{"formula": "cubic Cu", "sg": "Fm-3m", "case": "atomic Br_ads on the (111) face, Br at the A-type step, bound to 2 step-edge Cu, unreconstructed vicinal (557) surface, terrace width 12.4 Å, one Br per 7.6 Å of step length", "xc": "RPBE on rescaled PBEsol geometries", "remark": "not checked against measurements", "relative energy ΔE with respect to the most favorable terrace site [eV]": -0.33}